Computed values

Calculations on CdSiAsP (I2_12_12_1) (for T = 600 K) with r²SCAN yield a phonon thermal conductivity along the a axis of 4.1 W/(m·K), a lattice thermal conductivity κl in the b direction of 4.0 W/(m·K) and a lattice part of the thermal conductivity along c of 3.7 W/(m·K). With r²SCAN+rVV10, we obtain for GaGeS (R-3m) (for T = 300 K) a phonon thermal conductivity along the a axis of 22 W/(m·K), a lattice thermal conductivity κl in the b direction of 22 W/(m·K) and a lattice part of the thermal conductivity along c of 2.8 W/(m·K). Calculations on AgAlCl5 (C2/c) (at 300 K) with r²SCAN+rVV10 yield a lattice component of thermal conductivity (κl) of 0.57 W/(m·K), a phonon thermal conductivity of the isotopically pure crystal of 0.57 W/(m·K), a κ_lat (grain size 100 nm) of 0.54 W/(m·K), a lattice contribution to the thermal diffusivity of 0.40 mm²/s, an isochoric heat capacity per unit volume of 1.42 MJ/(m³ K) and a heat-capacity-weighted phonon–phonon linewidth in per cent of frequency of 7.4. With r²SCAN, we obtain for GeO2 (Pna2_1) (for T = 600 K) a lattice component of thermal conductivity (κl) of 2.8 W/(m·K), a phonon thermal conductivity of the isotopically pure crystal of 2.8 W/(m·K), a κ_lat (grain size 100 nm) of 2.4 W/(m·K), a lattice contribution to the thermal diffusivity of 1.2 mm²/s, an isochoric heat capacity per unit volume of 2.39 MJ/(m³ K) and a heat-capacity-weighted phonon–phonon linewidth in per cent of frequency of 4.7. Calculations on ZnRh2O4 spinel (for T = 300 K) with r²SCAN yield a lattice component of thermal conductivity (κl) of 53 W/(m·K), a phonon thermal conductivity of the isotopically pure crystal of 55 W/(m·K), a κ_lat (grain size 100 nm) of 21 W/(m·K), a lattice contribution to the thermal diffusivity of 19 mm²/s, an isochoric heat capacity per unit volume of 2.78 MJ/(m³ K) and a heat-capacity-weighted phonon–phonon linewidth in per cent of frequency of 0.34. Calculations on Sr6HoSc(BO3)6 (R-3) (for T = 300 K) with r²SCAN yield a lattice component of thermal conductivity (κl) of 1.6 W/(m·K), a phonon thermal conductivity of the isotopically pure crystal of 1.6 W/(m·K), a κ_lat (grain size 100 nm) of 1.4 W/(m·K), a lattice contribution to the thermal diffusivity of 0.72 mm²/s, an isochoric heat capacity per unit volume of 2.26 MJ/(m³ K) and a heat-capacity-weighted phonon–phonon linewidth in per cent of frequency of 3.2. With r²SCAN+rVV10, we obtain for VSe5 (Cmcm) (for T = 600 K) (remark: metallic, and in good metals electrons carry most of the heat; the lattice part leaves out scattering by electrons, so may be too high) a phonon thermal conductivity along the a axis of 4.1 W/(m·K), a lattice thermal conductivity κl in the b direction of 0.55 W/(m·K) and a lattice part of the thermal conductivity along c of 1.9 W/(m·K). Calculations on Sr2Mn3Sb2O2 (I4/mmm) (at 300 K) with r²SCAN (remark: metallic, and in good metals electrons carry most of the heat; the lattice part leaves out scattering by electrons, so may be too high) yield a phonon thermal conductivity along the a axis of 3.7 W/(m·K), a lattice thermal conductivity κl in the b direction of 3.7 W/(m·K) and a lattice part of the thermal conductivity along c of 1.9 W/(m·K).